{"formula": "Ti₂CO₆", "sg": "C222, no. 21", "xc": "DFT-PBE", "mean nearest-neighbour (NN) distance of carbon for a coordination number of 4 [Å]": 1.388}
{"formula": "SnSi₅C₆", "sg": "Cm, no. 8", "xc": "DFT-PBEsol", "mean nearest-neighbour (NN) distance of carbon for a coordination number of 4 [Å]": 1.941}
{"formula": "Si2C", "sg": "C2221", "xc": "DFT (r2SCAN)", "mean nearest-neighbour (NN) distance of carbon for a coordination number of 4 [Å]": 1.942}
{"formula": "SnCSi₄", "sg": "P1, no. 1", "xc": "DFT-PBEsol", "mean nearest-neighbour (NN) distance of carbon for a coordination number of 4 [Å]": 1.960}
{"formula": "Si6Ge3CSn2", "sg": "P1", "xc": "DFT-PBEsol", "mean nearest-neighbour (NN) distance of carbon for a coordination number of 4 [Å]": 1.994}
{"formula": "ordered Sn₀.₅Si₄.₅C", "sg": "Cm, no. 8", "xc": "DFT (r2SCAN)", "mean nearest-neighbour (NN) distance of carbon for a coordination number of 4 [Å]": 1.882}
{"formula": "SnC₂Si₂", "sg": "Cm, no. 8", "xc": "DFT (r2SCAN)", "mean nearest-neighbour (NN) distance of carbon for a coordination number of 4 [Å]": 1.886}
{"formula": "SiC₃", "sg": "Imm2, no. 44", "xc": "DFT (r2SCAN)", "mean nearest-neighbour (NN) distance of carbon for a coordination number of 4 [Å]": 1.700}